{"formula": "MgZn₂CdTe₄", "sg": "Pm, no. 6", "xc": "HSE", "remark": "without LO-TO splitting", "highest Γ-point phonon frequency [cm^-1]": 259}
{"formula": "YAu₅", "sg": "P4/mmm, no. 123", "xc": "PET-OMAD-S (machine-learned potential)", "remark": "without LO-TO splitting", "highest Γ-point phonon frequency [cm^-1]": 178}
{"formula": "YFCl₂", "sg": "P6₃/mmc, no. 194", "xc": "PET-MAD-S 1.6+D3(BJ) (machine-learned potential)", "remark": "without LO-TO splitting", "highest Γ-point phonon frequency [cm^-1]": 397}
{"formula": "Cs₂K₃NaH₄F₂", "sg": "C2, no. 5", "case": "(001)-plane biaxial strain: +1%", "xc": "r²SCAN", "remark": "without LO-TO splitting", "highest Γ-point phonon frequency [cm^-1]": 888}
{"formula": "Ta₂VMo", "sg": "Fm3̄m, no. 225", "xc": "GGA-PBEsol", "remark": "without LO-TO splitting", "highest Γ-point phonon frequency [cm^-1]": 247}
{"formula": "Ti2GaN", "sg": "R-3m", "case": "+2.25% shear strain between [1-100] and [0001]", "xc": "PET-OMat-S (machine-learned potential)", "remark": "without LO-TO splitting", "highest Γ-point phonon frequency [cm^-1]": 602}
{"formula": "LaNi3Cu2", "sg": "Cmmm", "xc": "MACE-MPA-0 (machine-learned potential)", "remark": "without LO-TO splitting", "highest Γ-point phonon frequency [cm^-1]": 259}
{"formula": "SrLaPSe", "sg": "R3m, no. 160", "case": "(0001)-plane biaxial strain: +1.6%", "xc": "r²SCAN", "remark": "without LO-TO splitting", "highest Γ-point phonon frequency [cm^-1]": 236}
{"formula": "Hf₄NiGa", "sg": "I422, no. 97", "xc": "GGA-PBEsol", "remark": "without LO-TO splitting", "highest Γ-point phonon frequency [cm^-1]": 249}
{"formula": "BaZn₂Sb", "sg": "P4mm, no. 99", "xc": "GGA-PBEsol", "remark": "without LO-TO splitting", "highest Γ-point phonon frequency [cm^-1]": 160}
{"formula": "NiPdAu₂In₈", "sg": "I4/mmm, no. 139", "xc": "GGA-PBEsol", "remark": "without LO-TO splitting", "highest Γ-point phonon frequency [cm^-1]": 182}
{"formula": "Zn2HgSTe2", "sg": "Imm2", "xc": "Stillinger-Weber (force field)", "remark": "without LO-TO splitting", "highest Γ-point phonon frequency [cm^-1]": 410}
{"formula": "RuZn₂", "sg": "P4/mmm, no. 123", "xc": "DFT-LDA", "remark": "without LO-TO splitting", "highest Γ-point phonon frequency [cm^-1]": 293}
{"formula": "CdBe₃S₃Se", "sg": "Pmm2, no. 25", "case": "ε_[100] = -1.5%, uniaxial", "xc": "DFT-LDA", "remark": "without LO-TO splitting", "highest Γ-point phonon frequency [cm^-1]": 630}
{"formula": "SrAl₂Te₄", "sg": "I422, no. 97", "xc": "r²SCAN", "remark": "without LO-TO splitting", "highest Γ-point phonon frequency [cm^-1]": 353}
{"formula": "Li₃PSe₃S", "sg": "Cm, no. 8", "xc": "GGA-PBEsol", "remark": "without LO-TO splitting", "highest Γ-point phonon frequency [cm^-1]": 508}